| Crystal | Space group | Functional | Magnetic moment [Bohr magnetons per atom] |
|---|---|---|---|
| K2Mn4Zn2O7 | P42/mnm | r2SCAN | 0.00 |